First-principles data

Calculations on Pt on Si's site next to interstitial F in diamond cubic Si (Fd-3m) (charge 0, spin 1/2, about Cs symmetry, nucleus: Si with 4 Si at 2.35 to 2.37 Å, 3.81 Å from the atom with the most spin, mean of 2 alike) with DFT-HSE06 (remark: sensitive to the k-mesh; the isotropic part lacks core polarization) yield a principal ²⁹Si hyperfine value (smallest in size) of -22.6 MHz, a principal ²⁹Si hyperfine value (middle in size) of -24.3 MHz and a principal ²⁹Si hyperfine value (largest in size) of -34.6 MHz.
Calculations on the Fᵢ-Fᵢ complex in 4H-SiC (4H polytype, charge -1, spin 1/2, about Cs symmetry, nucleus: Si with 4 C at 1.81 to 1.90 Å, 1.81 Å from the atom with the most spin, mean of 2 alike) with DFT-HSE06 (remark: this charge is never the stable one; the isotropic part lacks core polarization) yield a principal ²⁹Si hyperfine value (smallest in size) of 24.4 MHz, a principal ²⁹Si hyperfine value (middle in size) of 24.7 MHz and a principal ²⁹Si hyperfine value (largest in size) of 26.9 MHz.